We ran HSE06 on TaPt6Al [#123] and found that its formation energy is -0.9 eV/atom.
We ran HSE06 on LaMgAg2In2 [#164] and found that its formation energy is -0.4 eV/atom.
When Ag2Pd3Zn [#123] is calculated with r2SCAN+rVV10, the formation energy is -0.3 eV/atom.
We ran r2SCAN+D3(BJ) on SrLa2Hg3 [P4/mmm] and found that its formation energy is -0.6 eV/atom.